DFT results

According to r2SCAN+rVV10, the (213) surface of ZrMoO4 (space group I41/amd) has a surface energy σ of 1.50 J m-2. According to r2SCAN+rVV10, magnesium metasilicate post-perovskite has a ΔEf of -2.90 eV per atom. In the lab, MgSiO3 (enstatite, Pbca) shows a formation enthalpy of -1548.9 kJ/mol (298 K). According to r2SCAN+rVV10, Ge2Te3 (space group R-3) has a ΔEf of -0.05 eV per atom. At the r2SCAN+rVV10 level, 1T-titanium diselenide shows an exfoliation energy excluding the vdW contribution of 5.3 meV Å⁻². At the r2SCAN+rVV10 level, the (0 1 1) face of titanium(IV) nitrate (space group P21/c) shows an ionization potential (IP) of 9.04 eV. According to DFT-r2SCAN, the (221) surface of Nb2IrB2 (space group Pnnm) has an electron work function of 4.42 eV. At the r2SCAN+rVV10 level, ScAgSe2 (space group P-3m1) shows a ΔEf of -1.28 eV per atom. According to r2SCAN+rVV10, MgBeSi2P4 (space group C2) has a ΔEf of -0.45 eV per atom. At the DFT-HSE06 level, La4Se7S (space group P1) shows a theoretical E_gap of 0.58 eV. According to RPBE, the (1 1 -3) face of Rh3YAs2 (space group C2/m) has a RPBE adsorption energy of O of -0.074 eV, an OOH adsorption energy (RPBE) of 2.67 eV and a RPBE adsorption energy of O relative to that of OOH of -2.75 eV. At the DFT-HSE06 level, Ga6Ba4O13 (space group Iba2) shows a magnetic moment per atom of 0.00 μB per atom. At the DFT-r2SCAN level, the (0 1 0) face of ordered Zr0.5Ti0.5O2 (space group P2/c) shows a surface energy σ of 0.74 J m-2. At the DFT-HSE06 level, BaGeTeO6 (space group P312) shows a theoretical smallest valence-to-conduction band separation at the same k-point of 5.29 eV and a density ρ of 5.47 g/cm³. At the r2SCAN+rVV10 level, KHg(NO3)Br2 (space group P63/mmc) shows a ΔEf of -0.84 eV per atom. According to DFT-r2SCAN, AlPt7Ca2As3 (space group I-4m2) has a K0 of 146 GPa. At the DFT-r2SCAN level, Ta8Mo (space group I4/mmm) (remark: 62% if the elements aren't told apart) shows an area fraction of the dominant facet family in the Wulff shape of 39 %.